DFT results

HISS run on MgCd3S4 (space group P3m1) finished: lowest optical phonon at the zone centre (negative if imaginary) = 38.60 cm⁻¹
PBEsol run on ScHfZr3 (space group No. 8), +0.8% (001) biaxial strain finished: lowest optical phonon at the zone centre (negative if imaginary) = 92.03 cm⁻¹
PBEsol run on TaPtAl (space group No. 216) finished: lowest optical phonon at the zone centre (negative if imaginary) = 182.8 cm⁻¹, birefringence (extraordinary less ordinary index) = 0.000
SevenNet-0 (machine-learned potential) run on SrRuP (space group P4/nmm), -0.8% biaxial strain in the (001) plane finished: lowest optical phonon at the zone centre (negative if imaginary) = 55.43 cm⁻¹
r2SCAN+D3(BJ) run on H2SO4 (space group No. 15), under an applied pressure of 3 GPa finished: lowest optical phonon at the zone centre (negative if imaginary) = 55.63 cm⁻¹
PBEsol run on Cd2Fe3Si (space group R-3m) finished: lowest optical phonon at the zone centre (negative if imaginary) = 130.1 cm⁻¹
r2SCAN run on LaIn2Al (space group P4/mmm) finished: lowest optical phonon at the zone centre (negative if imaginary) = 69.25 cm⁻¹
PBEsol+D3(BJ) run on GaSeI (space group P21/m) (remark: doubtful: it relaxed to a cell whose proportions differ from the given one's by over 8%) finished: lowest optical phonon at the zone centre (negative if imaginary) = 40.13 cm⁻¹
BLYP run on NiSn (space group No. 194), constrained to the PtSn lattice finished: lowest optical phonon at the zone centre (negative if imaginary) = 66.28 cm⁻¹
GFN1-xTB (tight binding) run on Al6P3SbAs2 (space group No. 8), constrained to the Ga6P3SbAs2 lattice finished: lowest optical phonon at the zone centre (negative if imaginary) = 43.69 cm⁻¹
r2SCAN run on CsKBiF6 (space group P3m1) finished: lowest optical phonon at the zone centre (negative if imaginary) = 16.40 cm⁻¹
HSE06 run on BaRh3B2 (space group No. 191), +1% (0001) biaxial strain finished: lowest optical phonon at the zone centre (negative if imaginary) = 83.31 cm⁻¹
PET-OMAD-S (machine-learned potential) run on VTa2NbC4 (space group No. 47) finished: lowest optical phonon at the zone centre (negative if imaginary) = 45.37 cm⁻¹
GFN1-xTB (tight binding) run on In5NP4 (space group No. 82) finished: lowest optical phonon at the zone centre (negative if imaginary) = 64.81 cm⁻¹
r2SCAN+D3(BJ) run on SiSbSe3 (space group No. 148) finished: lowest optical phonon at the zone centre (negative if imaginary) = 35.10 cm⁻¹
HSE06 run on LuPd2Ag (space group No. 123), constrained to the ScPd2Ag lattice finished: lowest optical phonon at the zone centre (negative if imaginary) = 116.2 cm⁻¹